Crystal & Case & Method & Remark & Shortest Ru-Al distance [Å] & Shortest Ru-Cu distance [Å] & Expansion normal to the boundary, relative to the clean one [Å] \\
\hline
Ru substituting for Al at the (112)[1-10] symmetric tilt grain boundary in θ-CuAl2 & 1.21 solute atoms per nm² & r2SCAN & may include another fault beside the boundary; a lower structure may exist; a lower, rearranged form isn't counted & 2.53 & 2.62 & -0.07 \\